Simulation summary

With DFT (PBEsol), we obtain for Al substituting for Zn (site 1 of 2) in MgCd3Zn2O6 (Pm) (1 in 4) a substitution energy of -3.38 eV.